Calculated properties

an isolated pair of neutral Ta and Re atoms, lowest electronic state found
functional: scalar-relativistic r2SCAN
highest occupied orbital eigenvalue εH at 1 Å: -3.36 eV
highest occupied orbital eigenvalue εH at 1.1 Å: -3.43 eV
highest occupied orbital eigenvalue εH at 1.2 Å: -3.52 eV
highest occupied orbital eigenvalue εH at 1.3 Å: -3.68 eV
highest occupied orbital eigenvalue εH at 1.4 Å: -3.87 eV
highest occupied orbital eigenvalue εH at 1.5 Å: -4.10 eV

an isolated pair of neutral Ca and Mn atoms, lowest electronic state found
functional: scalar-relativistic r2SCAN
highest occupied orbital eigenvalue εH at 0.2 Å: -4.16 eV
highest occupied orbital eigenvalue εH at 0.25 Å: -4.02 eV
highest occupied orbital eigenvalue εH at 0.3 Å: -2.90 eV
highest occupied orbital eigenvalue εH at 0.35 Å: -2.83 eV
highest occupied orbital eigenvalue εH at 0.4 Å: -2.63 eV
highest occupied orbital eigenvalue εH at 0.45 Å: -2.43 eV